FeNbO4 [C2/m], start: r²SCAN | spin-polarised G0W0 from r2SCAN (with PBEsol+U's spin-orbit coupling added) | E_g (r²SCAN+G₀W₀+SOC): 3.05 eV | conduction band edge spin splitting (r2SCAN+G0W0 with SOC): 0.00 eV | onset of unoccupied d states measured from the conduction band bottom (G0W0+SOC, r2SCAN starting point): 0.00 eV
Fe2TiO5 [Cmcm], start: r²SCAN | spin-polarised G0W0 from r2SCAN (with PBEsol+U's spin-orbit coupling added) | E_g (r²SCAN+G₀W₀+SOC): 2.84 eV | conduction band edge spin splitting (r2SCAN+G0W0 with SOC): 0.00 eV | onset of unoccupied d states measured from the conduction band bottom (G0W0+SOC, r2SCAN starting point): 0.00 eV
MgMo₂O₄ (magnesium molybdenum oxide) [Fd-3m, cubic], start: r²SCAN | spin-polarised G0W0 from r2SCAN (with PBEsol+U's spin-orbit coupling added) | E_g (r²SCAN+G₀W₀+SOC): 2.29 eV | conduction band edge spin splitting (r2SCAN+G0W0 with SOC): 0.00 eV | onset of unoccupied d states measured from the conduction band bottom (G0W0+SOC, r2SCAN starting point): 0.00 eV
Na₃Fe₃TiO₈ (sodium iron titanium oxide) [P2/m, monoclinic], start: r²SCAN | spin-polarised G0W0 from r2SCAN (with r2SCAN+U's spin-orbit coupling added) | E_g (r²SCAN+G₀W₀+SOC): 2.84 eV | conduction band edge spin splitting (r2SCAN+G0W0 with SOC): 0.00 eV | onset of unoccupied d states measured from the conduction band bottom (G0W0+SOC, r2SCAN starting point): 0.00 eV
BaSr₂Y₂Cu₂PtO₁₀ [Cm, monoclinic], start: r²SCAN | spin-polarised G0W0 from r2SCAN (with r2SCAN+U's spin-orbit coupling added) | E_g (r²SCAN+G₀W₀+SOC): 3.00 eV | conduction band edge spin splitting (r2SCAN+G0W0 with SOC): 0.09 eV | onset of unoccupied d states measured from the conduction band bottom (G0W0+SOC, r2SCAN starting point): 0.00 eV
Rb₂NiO₂ (rubidium nickel oxide) [I4/mmm, tetragonal], start: r²SCAN | spin-polarised G0W0 from r2SCAN (with r2SCAN+U's spin-orbit coupling added) | E_g (r²SCAN+G₀W₀+SOC): 3.98 eV | conduction band edge spin splitting (r2SCAN+G0W0 with SOC): 0.00 eV | onset of unoccupied d states measured from the conduction band bottom (G0W0+SOC, r2SCAN starting point): 0.00 eV
spinel CoMn₂O₄, start: r²SCAN | spin-polarised G0W0 from r2SCAN (with PBEsol+U's spin-orbit coupling added) | E_g (r²SCAN+G₀W₀+SOC): 1.75 eV | conduction band edge spin splitting (r2SCAN+G0W0 with SOC): 0.00 eV | onset of unoccupied d states measured from the conduction band bottom (G0W0+SOC, r2SCAN starting point): 0.00 eV